DFT results

compound, case, functional, remark, initial-state O 1s binding-energy shift from the perfect crystal (one atom 4.5 Å from the defect's centre) [eV]
monoclinic HfO₂, "Sn_Hf-S_O pair, +2 charge state, on the oxygen site with 3 hafnium neighbors between 2.04 and 2.14 Å", r2SCAN meta-GGA, such values missed their lab check, 0.70